DFT results

Si on the In site in blue gold (AuIn2) (1 out of 16) was studied in DFT-PBEsol, where its DOS near E_F (about ±0.4 eV) equals 0.323 states/eV per atom. N5Sc4Y(001) surface (space group I4/m) (film 9.1 angstroms in thickness) was studied in DFT-PBEsol, where its surface energy γ equals 1.20 J/m². A sheet of Al2SeS (space group P63mc) (3 layers) was studied in PBE+D3(BJ) (remark: doubtful), where its E_vac − E_VBM equals 5.60 eV. A 2D sheet of ordered GeS0.5Se0.5 (space group P2_1/m) (thickness of 3 layers) was studied in rev-vdW-DF2, where its CBM depth below vacuum equals 3.78 eV. AlBN2(11-20) surface (space group R3m) (film 4.3 angstroms in thickness) was studied in PW91, where its E_vac − E_VBM equals 4.79 eV. Within DFT-r2SCAN, Ta on the W site in O5Pb2W (space group C2/m) (1 out of 4) is found to have a unit-cell parameter a of 13.94 Å, a unit-cell parameter b of 5.790 Å, a c lattice constant of 7.317 Å, a mean dopant–neighbour distance over the 4 closest atoms of 1.855 Å and a relative variation of the volume per atom of -2.930 %. Within PW91, AlN6Sc5(100) surface (space group C2/m) (film 20.1 angstroms in thickness) is found to have an E_vac − E_VBM of 3.40 eV. Within HSE06@PBE, ordered Ge0.5Si0.5O2 (space group Cmmm) is found to have a calculated width of the largest electronic gap close to E_F of 4.896 eV and a calculated E_LUMO − E_HOMO of 4.896 eV. P on the S site (next to 2 Mo and 1 Ti) in Mo2ReS8Ti (space group Pmm2) (1 out of 16) was studied in PBE+D3(BJ), where its DOS near E_F (about ±0.4 eV) equals 0.466 states/eV per atom. Within MS2, a neutral Ta vacancy in NaTaN2 (space group R-3m) (28-atom cell, from the pure elements) (remark: doubtful: it includes the strain energy of another functional's geometry) is found to have a formation energy of 10.75 eV. Within DFT-PBEsol, a neutral missing Zn atom (site 3 of 3) in ordered Cd0.5Zn0.5O (space group P3m1) (simulation box of 36 atoms) (remark: doubtful: the moment doesn't fit the electron count, so bands are partly filled on this k-mesh) is found to have a cell spin magnetic moment of 0.750 μB and a highest spin moment of any atom of 0.086 μB. ordered Hf0.5Ti0.5O2(100) surface (space group I-4m2) (film 7.8 angstroms in thickness) was studied in DFT-HSE06, where its CBM depth below vacuum equals 3.33 eV. Within SCAN, a thin (100)-oriented layer of CuTi (approximately 8 Å thick, with Ag on the outermost Cu sites) is found to have a DOS near E_F (about ±0.2 eV) of 0.963 states/eV per atom. Within DFT-PBEsol, Ta4N5 (space group I4/m) is found to have a DOS near E_F (about ±0.2 eV) of 0.171 states/eV per atom. Neutral Si on the Sn site (next to 1 Ge and 3 Si) in GeSiSn (space group P3m1) (36 atoms per supercell, pure elements as reference) was studied in DFT-r2SCAN (remark: doubtful: it includes the strain energy of another functional's geometry), where its formation energy equals 0.11 eV. Within rev-vdW-DF2, a sheet of GeSb2Se2Te2 (space group R3m) (1 layer) is found to have a ΔE_f of -0.11 eV atom⁻¹. Mg6O2PbSn (space group I4/mmm) was studied in DFT-PBE, where its unit-cell parameter a equals 6.224 Å and its c lattice constant equals 8.820 Å. Within DFT-PBEsol, ordered Si0.5Ge0.5(100) surface (space group Iba2) (10.2 Å layer with hydrogen surface passivation) is found to have a CBM depth below vacuum of 4.00 eV. Within DFT (LDA), CoNiGeSi (space group P4mm) is found to have a lowest zone-center optical phonon frequency (negative if imaginary) of 161.9 cm^-1. A neutral missing Ge atom in a sheet of Bi2GeSe2Te2 (28 atoms per supercell, pure elements as reference) was studied in DFT-PBE, where its formation energy equals 1.42 eV. A neutral Rb vacancy in RbKH2 (space group R-3m) (28-atom cell, from the pure elements) was studied in DFT (LDA) (remark: doubtful: it includes the strain energy of another functional's geometry), where its formation energy equals 3.02 eV. Within RPBE+D3, AlAsInP(11-20) surface (space group R3m) (film 6.2 angstroms in thickness) is found to have an E_vac − E_VBM of 5.19 eV. MgMn6Sn6 (space group P6/mmm) was studied in DFT (LDA) (remark: doubtful: it includes the strain energy of another functional's geometry), where its ΔE_f equals 0.21 eV atom⁻¹. Within PBE+D3(BJ), BiSbS2Te (space group P2/m) is found to have a V/N of 27.1 Å3/atom.